Computed values

- Al (space group Fm-3m, No. 225), lithium impurity atoms dissolved: PBEsol on r2SCAN geometries (remark: the same calculation in r2SCAN missed its lab check on differences between solutes) equilibrium activation energy of diffusion by vacancies, from its most stable site 1.40 eV